Computed values

When LaCrO3 in R-3c is calculated with r2SCAN+U, the electron DOS effective mass is 6.4 m_e, the effective conduction band density of states (300 K) is 4.1e+20 per cm³, the CB1–CB2 separation within the CBM spin channel is 0.00 eV, the hole effective mass is 4.3 m_e, the DOS effective mass m*_DOS (holes) is 8.8 m_e and the 300 K effective density of valence-band states NV is 6.6e+20 per cm³.